rock-salt CdO, ion: Cu, by: interstitial, directions: 1 by a learned potential (on structures that it relaxed and DFT didn't) → migration barrier for interstitial Cu along the easiest path, by a learned potential 0.15 eV
ZnAl2GeN4 (space group Pmn21), ion: Cu, by: interstitial, directions: 1 by a learned potential (on structures that it relaxed and DFT didn't) → migration barrier for interstitial Cu along the easiest path, by a learned potential 0.48 eV
iron gallium oxide Fe9Ga7O24 (space group #1), ion: Cu, by: interstitial, directions: 1 by a learned potential (on structures that it relaxed and DFT didn't) → migration barrier for interstitial Cu along the easiest path, by a learned potential 0.569 eV
ordered Ga0.75Al0.25N (space group #6), ion: Cu, by: interstitial, directions: 1 by a learned potential (on structures that it relaxed and DFT didn't) → migration barrier for interstitial Cu along the easiest path, by a learned potential 0.954 eV
CdVO3Cl (space group #62), ion: Cu, by: interstitial, directions: 1 by a learned potential (on structures that it relaxed and DFT didn't) → migration barrier for interstitial Cu along the easiest path, by a learned potential 0.163 eV
Sc3AlO6 (space group R-3), ion: Cu, by: interstitial, directions: 1 by a learned potential (on structures that it relaxed and DFT didn't) → migration barrier for interstitial Cu along the easiest path, by a learned potential 1.406 eV
beta-Ga2O3 (space group #12), ion: Cu, by: interstitial, directions: 1 by a learned potential (on structures that it relaxed and DFT didn't) → migration barrier for interstitial Cu along the easiest path, by a learned potential 0.151 eV
Ti2GeO6 (space group P42/mnm), ion: Cu, by: interstitial, directions: 1 by a learned potential (on structures that it relaxed and DFT didn't) → migration barrier for interstitial Cu along the easiest path, by a learned potential 0.895 eV
Fe15O16 (space group P1), ion: Cu, by: interstitial, directions: 1 by a learned potential (on structures that it relaxed and DFT didn't) → migration barrier for interstitial Cu along the easiest path, by a learned potential 3.026 eV